First-principles data

| crystal | symmetry | system | theory | remark | result |
|---|---|---|---|---|---|
| atomic Cl adsorbed on α-cristobalite SiO2(101) with 4.9 Si-CH3 per nm² | - | coverage 0.61 per nm², reacted: on 1 Si, CH3 came loose from the slab, and in the surface 1 Si-C bond opened | ωB97M-V//r²SCAN+rVV10 | not checked against measurements; other products may be lower | E_ads for reactive adsorption from the gas phase (negative if exothermic) -0.97 eV |
| ZrO2 (Pca2₁) | - | (011) film at +2% biaxial strain, single domain, axis 1 the long one and 3 along the polarization as counted from fluorite | r²SCAN+rVV10 | not checked against measurements | effective piezoelectric coefficient d33,f of a clamped film along the film normal -3.32 pm/V |
| zinc-blende GeSi | - | In replacing Ge, ordered model, charge -1 | r²SCAN | - | isotropic on-site force constant of In 11.0 eV/Å² |
| elemental tantalum (Ta) | Im-3m, #229 | random distribution of interstitial boron, 12.0 per 100 lattice sites, atoms at rest, averaged over directions | r²SCAN + Kubo-Greenwood on PBEsol geometries | not checked against measurements | residual electrical resistivity 65.2 μΩ cm; residual resistivity per unit defect concentration 5.4 μΩ cm per % of sites |
| the reaction Al(C2H5)3* → Al(C2H5)2* + C2H5* on Al/Ni-terminated NiAl(110) precovered with 12.8 Al per nm² | - | 0.94 nm² cell | harmonic transition-state theory on RPBE//rev-vdW-DF2 | no saddle, as the path falls straight to the products; may be too fast, as any rise to the separated fragments isn't counted | log10 of the probability of reaction per surface impingement from the gas at 300 °C -4.4 |
| reaction of aqueous HF2⁻ with Si(OSiH3)2(SiH3)-H (a cluster model of the native oxide on silicon) that breaks the Si-H bond | - | 3 further explicit waters, etchant at 1 mol/L, associative path | PBE0-D3(BJ)/SMD//B3LYP-D4 | this method missed its lab check | Gibbs free energy of association of the separated reactants into the reactant complex at 25 °C 38.5 kJ mol⁻¹; Gibbs free energy of the first transition state (Si-O bond formation and H transfer) relative to the separated reactants at 25 °C 81.4 kJ mol⁻¹; ΔG for forming the first intermediate, an adduct, from the separate reactants at 25 °C 76.3 kJ mol⁻¹; Gibbs energy of the second transition state relative to the separated reactants (Si-F forms, Si-O breaks and H transfer, 25 °C) 107.0 kJ/mol; relative Gibbs energy of the adduct INT2 (25 °C, separated reactants as zero) 39.2 kJ mol⁻¹; Gibbs energy of the third transition state relative to the separated reactants (Si-H breaks and H transfer, 25 °C) 60.8 kJ/mol |
| NO* → N* + O* on Al-terminated RuAl(100) | - | - | RPBE//rev-vdW-DF2 | not checked against measurements | reaction energy E_rxn, non-interacting separate adsorbates -1.87 eV |
| gas-phase reaction SiH3(NsBu2) + NH3 → SiH2(NH2)(NsBu2) + H2 | - | - | CCSD(T)//PBE0-D3(BJ) | - | ΔrH(298 K) -54.4 kJ mol⁻¹ |
| elementary step acac* + N2H4* -> Hacac* + NH2NH* on the Ru(10-11) surface | - | Hacac: acetylacetone (enol), acac: acetylacetonate | rev-vdW-DF2 | this method missed its lab check; the barrier may be too low, as DFT didn't follow the whole path | transition-state energy relative to the separately adsorbed reactants 0.84 eV |
| the reaction Ni(PF3)4(g) → Ni(s) + 4 PF3(g) | - | - | ωB97M-V with measured sublimation enthalpies | this method missed its lab check | enthalpy change of the reaction at 298 K 1.01 eV |
| the gas-phase dissociative ionization e⁻ + In(NH3) → In + NH3⁺ + 2 e⁻ | - | - | B2GP-PLYP-D3(BJ)//ωB97X-D3(BJ) | not checked against measurements | 0 K thermochemical limit for the reaction 10.32 eV |
| bixbyite In2O3 | Ia-3 | Ni on In's site, charge -1, spin 1, on the In site with 6 O at a mean 2.18 Å, about S6 symmetry, nucleus: O with 3 In at 2.11 to 2.19 Å and 1 Ni at 2.15 Å, 2.15 Å from the atom with the most spin, mean of 6 alike | r²SCAN on HSE06 geometries | - | ¹⁷O quadrupole coupling constant 1.38 MHz; Voronoi spin population of the atom 0.044 electrons |
| hydrogen interstitial (H_i) in amorphous InGaZnO4 | - | 168-atom sample no. 1 | HSE06 + transition-state theory with r²SCAN prefactors | a learned potential made the glass; the activation energy is too high, to judge by measurements; the highest saddle's energy is only estimated | log₁₀(D / cm² s⁻¹) in charge state +1 at 100 °C -18.4; log₁₀(D / cm² s⁻¹) in charge state +1 at 200 °C -14.5; log₁₀(D / cm² s⁻¹) in charge state +1 at 300 °C -12.0; log₁₀(D / cm² s⁻¹) in charge state +1 at 400 °C -10.2 |
| 2×1 reconstruction of the clean Si(001) surface | - | reaction C2H4(g) → C2H4* (addition to dangling bonds; one C atom bonds to each site) at neighbouring atoms of two dimers in one row (bare Si and bare Si), 2.36 nm² cell | rev-vdW-DF2//r²SCAN+rVV10 | not checked against measurements | reactant adsorption energy (negative if bound) -0.72 eV |
| clean Mo(110) | - | ordered monolayer of the amine C18H39N (R-NH2 → RNH2*, R = octadecyl), 4.09 molecules per nm², 2 per cell | r²SCAN+rVV10 on rev-vdW-DF2 geometries | this kind of calculation missed its lab check; such changes were mostly too negative | coating-induced work function change -2.64 eV |
| an O vacancy near the interface of amorphous Al2O3 on amorphous InGa3Zn2O8 | - | 1.2 Å into the amorphous Al2O3 from interface 1, total charge 0, reaction: the O vacancy + H2 → 2 H on its cations | RPBE | one path at one site in one model; not checked against measurements | energy barrier from the initial state to the transition state 0.59 eV |
| MeSH adsorbed on bare Ir(111) | - | coverage 0.98 per nm², intact | rev-vdW-DF2 | the same calculation in r2SCAN+rVV10 missed its lab check | adsorption energy (negative if bound) -1.42 eV |
| AlN(0001), with OH on three in four of the top Al atoms and H2O on the rest | - | Hf atom (in Cl3Hf; bonded to 3 Cl, and to 3 O of the surface) of reacted HfCl4 (split into Cl3Hf (on O) and Cl (with no bond to the surface)), coverage 1.00 per nm² | r²SCAN+rVV10 | the slab has an unscreened polarization field; the surface is metastable, as it has a lower form; other products may be lower | d_min(Hf–Cl) 2.38 angstrom; length of the longest hafnium–chlorine bond 2.40 angstrom; distance from Hf to the nearest surface O atom 2.16 angstrom; d_max(Hf–O) to the surface 2.18 angstrom; z − z(top heavy atom of the adsorbate-free surface) 1.4 angstrom |
| the gas-phase dissociation CoOF → CoF + O | - | - | ωB97M-V//ωB97X-D3(BJ) | not checked against measurements; unsure, as CCSD(T) disagrees; a ground state's spin is unsure; spin-contaminated | energy required to break the bond at T = 0 K 4.11 eV |
| Si-terminated HfSi(210) (lattice constants b < c < a) with adsorbed CH3CH2CH3 | - | - | rev-vdW-DF2 | this method missed its lab check | adsorption energy E_ads (negative = bound) -0.50 eV; ΔEf [CH4(g)/H2(g) reference] 0.84 eV |
| H⁻ + ZrH3⁺ ion-pair channel of gas-phase ZrH4 under electron impact | - | - | PBE0-D3(BJ)//ωB97X-D3(BJ) | not checked against measurements | 0 K thermochemical limit for the reaction 9.81 eV |
| gaseous YCl3 | - | name: yttrium trichloride | binary-encounter-Bethe (BEB) theory on Hartree-Fock orbitals with an ωB97M-V threshold | not checked against measurements; Hartree-Fock's electronic state may differ from DFT's | σ_ion (total, electron impact, 12 eV) 0.0465 Å²; σ_ion (total, electron impact, 15 eV) 1.73 Å²; σ_ion (total, electron impact, 20 eV) 5.22 Å²; σ_ion (total, electron impact, 30 eV) 9.32 Å²; σ_ion (total, electron impact, 50 eV) 12.5 Å²; σ_ion (total, electron impact, 70 eV) 13.1 Å² |
| elementary step HCOOH* → HCO* + OH* over Rh(111) in the presence of 3.0 preadsorbed CH2CHCH2 species per nm² | - | 1.01 nm² cell | harmonic transition-state theory on r²SCAN+rVV10//rev-vdW-DF2 | the same calculation in rev-vdW-DF2 missed its lab check on clean surfaces' barriers; the slab's lower magnetic state isn't used | base-10 logarithm of the forward reaction rate constant in s⁻¹ at 200 °C 10.9; base-10 logarithm of the forward reaction rate constant in s⁻¹ at 300 °C 11.2; base-10 logarithm of the forward reaction rate constant in s⁻¹ at 400 °C 11.4; log10 of the reverse rate coefficient in s⁻¹ per surface site at 300 °C, for unit coverages of the reacting species 7.6 |
| amorphous Al2O3 with 7.2×10¹⁴ OH/cm² | - | reaction O-H* + WCl5 → O-WCl4* + HCl at a full inhibitor layer of bis(dimethylamino)dimethylsilane (bound by SiMe2(NMe2)2 + H* → SiC4H12N* + C2H7N; 1.8 per nm²), less one molecule per cell,, 1.11 nm² cell, gas at 10 Pa | transition-state theory on r²SCAN+rVV10 | not checked against measurements; one patch of a glass that a learned potential made; the slab has a lower form; with estimated vibrations | Arrhenius activation energy of the surface reaction starting from the adsorbed state at 400 °C 0.60 eV; base-10 logarithm of the Arrhenius A factor for reaction from the adsorbed precursor state in s⁻¹ at 400 °C 13.8; log k (base 10, k in s⁻¹) for the surface reaction from the adsorbed state at 400 °C 9.3; log10 of the reverse rate constant in s⁻¹ at 400 °C 8.3; base-10 logarithm of the reactive sticking coefficient, 400 °C 0.0 |
| amorphous In-Ga-Zn-O (In:Ga:Zn = 2:2:1) | - | O atom (bonded to 1 In, 1 Ga and 2 Zn; to 1 Ga and 2 Zn without the defect; 3.34 Å from the defect) at interstitial H (charge -1; as a hydroxyl; nearest metals Zn at 2.2 Å, In at 2.5 Å, In at 2.6 Å, Ga at 2.7 Å and Zn at 2.7 Å) | HSE06 on r²SCAN geometries | such values missed their lab check; a learned potential made the glass; metals trap two of the electrons, and in HSE06 such forms are almost never as stable as charge +1; includes a lasting rearrangement of the glass | C_Q (e²qQ/h) of ¹⁷O 3.70 MHz |
| formation of CCCC* and C2* from open-chain C6* on IrAl(110) terminated with both Al and Ir atoms | - | chain-C6: a chain of bare carbon atoms | r²SCAN+rVV10//rev-vdW-DF2 | not checked against measurements | reaction energy E_rxn, non-interacting separate adsorbates -0.60 eV |
| Zr-doped SrTiO3 perovskite (1 Zr replacing Ti per 4 f.u.) | - | stress-free, space group P1, pseudocubic axes a ≤ b ≤ c | r²SCAN+rVV10 | not checked against measurements; its symmetry isn't settled; omits the quantum motion that keeps real SrTiO3 non-polar; includes local shifts around the defects | average Ti polar off-centering along a 0.031 angstrom; mean polar displacement Δ_Ti along b 0.032 angstrom; avg. Ti polar shift ∥ c 0.088 angstrom |
| h-BN | P63/mmc | H on N's site, with the pure elements as reservoirs | HSE | not checked against measurements | defect formation energy at mid-gap 6.76 eV; energetically most favorable charge state, Fermi level halfway between VBM and CBM 0.00 e; E_form at the VBM (q = +2) 3.93 eV; E_form at the VBM (q = 0) 6.76 eV; E_form at the VBM (q = -1) 11.74 eV |
| anatase titanium(IV) oxide | - | Cr interstitial | HSE | a lower state may be missing; this method missed its lab check on levels | PL FWHM (300 K, hole capture, initial charge +3) 0.79 eV |
| a-InZnO (In:Zn = 1:5) | - | O atom (neighbours Zn at 2.00 Å (which has 4 O), Zn at 2.01 Å (4 O), In at 2.14 Å (5 O), In at 2.21 Å (4 O); 2.61 Å from the defect) at an O vacancy (charge +1; the missing O was bonded to 2 In and 2 Zn; nearest metals In at 2.0 Å, Zn at 2.1 Å, In at 2.5 Å, Zn at 2.6 Å and Zn at 3.4 Å) | LAK on r²SCAN geometries | a learned potential made the glass; it may ionize in a larger cell; this form is never the stable one in HSE06 | s contribution to the local spin moment in the PAW sphere 0.007 electrons; spin-up minus spin-down p occupancy of the atom's PAW sphere 0.059 electrons |
| gas-phase insertion pathway from WBr5 + SiH2 to W(SiH2Br)Br4 | - | - | ωB97M-V//ωB97X-D3(BJ) | this method missed its lab check on transition metals' reaction enthalpies; strong spin-orbit coupling is left out; the bond is only partly broken in the product | reaction enthalpy ΔHr (298 K) -262.2 kJ mol⁻¹; reaction Gibbs free energy (T = 100 °C, p = 1 bar) -199.4 kJ mol⁻¹; reaction Gibbs free energy (T = 200 °C, p = 1 bar) -182.3 kJ mol⁻¹; reaction Gibbs free energy (T = 300 °C, p = 1 bar) -165.2 kJ mol⁻¹; reaction Gibbs free energy (T = 400 °C, p = 1 bar) -148.2 kJ mol⁻¹ |
| gaseous GaEt2Cl | - | name: chlorodiethylgallium | r²SCAN-D4//ωB97X-D3(BJ) | this method's mean absolute error is over its lab check's limit | VIE 8.93 eV |